Ga6AlP6As (R3m), at 2 GPa | PET-MAD-S 1.6 (machine-learned potential) | V/N: 20.1 Å3/atom
Ni3P2 (nickel phosphide) (P-4m2, No. 115) | TM | average DOS within approximately ±0.2 eV of the Fermi level: 0.752 states/eV per atom
PdCrS4 (P2/m) | HSE06 (remark: doubtful: it includes the strain energy of another functional's geometry) | formation enthalpy: -0.36 eV atom⁻¹
AgAu4PdSn2 (Pm), Pm order with 56% unlike pairs | r2SCAN | formation enthalpy: -0.07 eV atom⁻¹
Ba3Ge4 (barium germanide) (Immm, No. 71) | PBEsol | formation enthalpy: -0.59 eV atom⁻¹
Ge2SiN4 (I-42d, No. 122), uniaxial [001] strain of -1% | PET-OMAD-S (machine-learned potential) | V/N: 10.7 Å3/atom
Cd2Hg3S3Se2 (R-3m, No. 166) | r2SCAN | formation enthalpy: -0.28 eV atom⁻¹
intermetallic Pd4CuGa (C2/m, No. 12) | BEEF-vdW | average DOS within approximately ±0.2 eV of the Fermi level: 0.365 states/eV per atom
Cu3AsTe4 (Pmn2_1, No. 31) | PET-MAD-S 1.6 (machine-learned potential) | bulk modulus K: 53 GPa
YCuTe2 (yttrium copper telluride) (C2/m, No. 12) | SCAN (remark: doubtful: it includes the strain energy of another functional's geometry) | formation enthalpy: -1.02 eV atom⁻¹
Ga3AlSe3S (P3m1, No. 156) | rSCAN (remark: doubtful: it includes the strain energy of another functional's geometry) | formation enthalpy: -0.76 eV atom⁻¹
K4TiVF10 (C2/m) | PBEsol | V/N: 16.6 Å3/atom
Tm3PbSi (thulium lead silicide) (Pm-3m, No. 221) | PET-OMat-S (machine-learned potential) | polycrystalline P-wave velocity: 3.426 km/s | S-wave velocity of the polycrystalline material: 2.009 km/s | Debye temperature ΘD from the average sound velocity: 215.1 K
SrMg2Ta2O8 (strontium magnesium tantalum oxide) (R3m, No. 160) | r2SCAN | V/N: 13.9 Å3/atom
intermetallic IrCo5Ni (Cmmm, No. 65) | r2SCAN (remark: doubtful) | V/N: 11.4 Å3/atom
stibnite Sb2S3 (Pnma, No. 62), sheared by +1.5% between the [001] and [010] axes | HSE06+D3 | theoretical VBM–CBM gap: 1.86 eV; vs experiment: unstrained Sb2S3 (orthorhombic, Pnma): band gap 1.72 eV (298 K, direct)
intermetallic CoNiCu (P3m1, No. 156), 12 GPa | rMS-RPBEl | net spin moment: 0.78 Bohr magnetons per atom
Cd2ZnSSe2 (Cmc2_1, No. 36), uniaxial [100] strain of +1.2% | Stillinger-Weber (force field) | E_strain: 0.920 meV atom⁻¹ | σ (uniaxial, tension positive): 0.943 GPa
Y4SeO2 (R-3m, No. 166) | r2SCAN | bulk modulus K: 92 GPa
MgHgZnS3 (magnesium mercury zinc sulfide) (Imm2, No. 44) | GLLB-SC | harmonic average of the effective mass of holes over crystal directions: 0.526 m₀
intermetallic WPt7 (I4/mmm, No. 139) | r2SCAN | V/N: 15.4 Å3/atom
intermetallic CrFe2Ru (I4/mmm, No. 139) | PET-OMat-S (machine-learned potential) | formation enthalpy: 0.09 eV atom⁻¹
NbSn2Se6 (niobium tin selenide) (C2/m, No. 12) | LAK | average DOS within approximately ±0.2 eV of the Fermi level: 0.193 states/eV per atom
tetragonal scheelite BiVO4, uniaxial [001] strain of -1% | HSE06 | a-axis lattice constant: 5.125 Å | cell parameter along the c axis: 11.52 Å | density: 7.113 g/cm3 | average nearest-neighbor distance ⟨dNN⟩: 1.831 Å | smallest first-neighbour distance of oxygen: 1.710 Å | maximum distance from O to its first-shell neighbors: 1.710 Å; vs experiment: unstrained BiVO4 (pucherite, Pbcn): density 6.63 g/cm³ (calculated from unit cell, X-ray); unstrained BiVO4 (tetragonal scheelite type, I41/a): a = 5.147, c = 11.722 Å